Calculated properties

Crystal; Space group; System; Method; Third-order anharmonic force in classically sampled thermal configurations as a percent of the harmonic force; Percent 4-phonon contribution to τ⁻¹ of heat-carrying phonons; Coherences' conductivity κ_C as a percentage of total lattice thermal conductivity
MnTi(PO4)2; P21/m; at 600 K; r2SCAN+U; 18; 16; 20
SrIn2Se4; Cccm; at 600 K; r2SCAN+rVV10; 27; 14; 16
SrBiO2Br; Cmcm; at 600 K; r2SCAN; 23; 20; 11
Ca2MoO6Zn; P2_1/c, #14; evaluated at temperature T = 600 K; r2SCAN; 22; 16; 42
bixbyite Lu2O3; -; evaluated at temperature T = 600 K; r2SCAN; 20; 5; 16
Ba3Ca2N6Si2; C2/c, #15; evaluated at temperature T = 600 K; r2SCAN; 21; 12; 28
BaCaO2; Pnma, #62; evaluated at temperature T = 600 K; r2SCAN; 23; 15; 24
LuO3Sc; P6_3cm, #185; evaluated at temperature T = 300 K; r2SCAN; 15; 5; 7
Sr2Zn2O2TeS; P3m1; at 300 K; r2SCAN; 22; 10; 3
low-temperature AsLi3O4; -; evaluated at temperature T = 300 K; r2SCAN; 18; 5; 2
hexagonal Gd2O3; -; evaluated at temperature T = 600 K; r2SCAN; 22; 21; 16
Mn2VSe6; C2/m; at 600 K; r2SCAN+rVV10; 29; 17; 7
K5Pr4Si4O16F; I-4; at 300 K; r2SCAN; 15; 6; 18
antiperovskite Mg3NSb; -; evaluated at temperature T = 600 K; r2SCAN; 20; 17; 9
Na2O3Si; Cmc2_1, #36; evaluated at temperature T = 300 K; r2SCAN; 16; 11; 7
ZnS; P3m1; at 600 K; r2SCAN; 29; 29; 3
AlB2-type B2Hf; -; evaluated at temperature T = 600 K; r2SCAN; 15; 5; 0.00
Co2MnSe4; Fd-3m; at 600 K; r2SCAN; 24; 8; 4
AlMgO5P; P2_1/c, #14; evaluated at temperature T = 300 K; r2SCAN; 13; 9; 6
In2SnTeO8; Cmmm; at 300 K; r2SCAN; 14; 8; 2
Ta2Pd3S8; Pbam; at 600 K; r2SCAN; 22; 10; 2
B6CrO18ScSr6; R-3, #148; evaluated at temperature T = 600 K; r2SCAN+U; 19; 11; 33
LuRbSe2; R-3m, #166; evaluated at temperature T = 300 K; r2SCAN+rVV10; 20; 8; 2
Cr3Mn3O8; C2/m, #12; evaluated at temperature T = 300 K; r2SCAN+U; 16; 4; 1